Compound; Space group; System; Functional; Result
Ir₂Sr₃H₁₂; P3̄m1; 193Ir nuclear gamma resonance (NGR) spectrum; DFT (r2SCAN); isomer shift against Ir metal (Ir) 0.49 mm/s
SnIr₂Sr₂; C2/c; 193Ir nuclear gamma resonance (NGR) spectrum; DFT (r2SCAN); isomer shift against Ir metal (Ir) 1.38 mm/s
Ir₂Rh₃Ba₂B₄; Fmmm; 193Ir nuclear gamma resonance (NGR) spectrum; DFT (r2SCAN); isomer shift against Ir metal (Ir) 0.87 mm/s
CaHfIrO6; P-31c; 193Ir Mössbauer spectrum; DFT (r2SCAN); isomer shift against Ir metal (Ir) 0.79 mm/s
LaIrSbO; P4/nmm; 193Ir Mössbauer spectrum; DFT (r2SCAN); isomer shift against Ir metal (Ir) -1.02 mm/s
Al₃IrLa; I4mm; 193Ir nuclear gamma resonance (NGR) spectrum; DFT (r2SCAN); isomer shift against Ir metal (Ir) 1.10 mm/s
Zn₉Ir₂La; I4₁/amd; 193Ir nuclear gamma resonance (NGR) spectrum; DFT (r2SCAN); isomer shift against Ir metal (Ir) -0.01 mm/s
double perovskite Sr2FeIrO6; C2/m; 193Ir Mössbauer spectrum; DFT (r2SCAN); isomer shift against Ir metal (Ir) -0.06 mm/s
Fe2IrAl; F-43m; 193Ir Mössbauer spectrum; DFT (r2SCAN); "isomer shift against Ir metal (Ir) 0.53 mm/s; quadrupole splitting (Ir) 0.00 mm/s"
BiIrSc; F4̄3m; 193Ir nuclear gamma resonance (NGR) spectrum; DFT (r2SCAN); "isomer shift against Ir metal (Ir) 0.32 mm/s; quadrupole splitting (Ir) 0.00 mm/s"
IrRhRuMo; Pmmm; 193Ir nuclear gamma resonance (NGR) spectrum; DFT (r2SCAN); isomer shift against Ir metal (Ir) 1.10 mm/s
YScIrZn; F-43m; 193Ir Mössbauer spectrum; DFT (r2SCAN); "isomer shift against Ir metal (Ir) 1.76 mm/s; quadrupole splitting (Ir) 0.00 mm/s"
IrSr₂P; Amm2; 193Ir nuclear gamma resonance (NGR) spectrum; r2SCAN+rVV10; isomer shift against Ir metal (Ir) 1.05 mm/s
InIr₂La₂; P4/mbm; 193Ir nuclear gamma resonance (NGR) spectrum; DFT (r2SCAN); isomer shift against Ir metal (Ir) 1.87 mm/s
IrCoHf₂; P4/mmm; 193Ir nuclear gamma resonance (NGR) spectrum; DFT (r2SCAN); isomer shift against Ir metal (Ir) 1.39 mm/s
Ga₂IrCa₃; Pnma; 193Ir nuclear gamma resonance (NGR) spectrum; DFT (r2SCAN); isomer shift against Ir metal (Ir) 1.34 mm/s